First-principles data

According to transition-state theory on rev-vdW-DF2//r2SCAN+rVV10, the reaction [C2H2N3]* + HfCl4 → Cl* + [C2H2N3]HfCl3* at a full inhibitor layer of 1,2,4-triazole (bound by triazole + OH* → C2H2N3* + H2O; 4.2 per nm²) on amorphous HfO2 with 6.7×10¹⁴ OH/cm² (1.19 nm² cell, gas at 10 Pa) (remark: not checked against measurements; from a constrained structure, not a true saddle; one patch of a glass that a learned potential made; with estimated vibrations) has an Arrhenius activation energy of the reaction from the adsorbed state at 250 °C of 0.46 eV, a log10 k_fwd (k_fwd in s⁻¹, adsorbed reactant) at 250 °C of 8.7, a log10 of the reverse rate constant in s⁻¹ at 250 °C of 8.8 and a log10 of the forward rate per site in s⁻¹ at 250 °C, ignoring the reverse reaction of 4.1.